DFT results

crystal  case  functional  remark  result
the reaction BH3* → BH2* + H* on Mo(110) precovered with 6.2 I per nm²  1.12 nm² cell  RPBE//rev-vdW-DF2  any barrier to entering the layer is left out  apparent activation energy relative to the gas-phase reactant -1.11 eV
(CH3)3CNH2(ads) → CH3C(CH2)(CH3)NH2(ads) + H(ads) on Ru(0001) at a CH3 precoverage of 5.9 nm⁻²  1.02 nm² cell  rev-vdW-DF2  this method missed its lab check on clean surfaces' barriers; any barrier to entering the layer is left out  apparent activation energy relative to the gas-phase reactant 0.03 eV
the reaction Ir(acac)(CO)2* → Ir(CH3C(O)CC(CH3)O)(CO)2* + H* on Ir(211) precovered with 7.7 CO per nm²  1.82 nm² cell, acac: acetylacetonate  RPBE//rev-vdW-DF2  the barrier may be far too high, as the path may not begin at the reactant's lowest pose  apparent activation energy relative to the gas-phase reactant 2.58 eV; coverage-induced shift of the transition-state energy from its clean-surface value, both relative to the gas phase 3.62 eV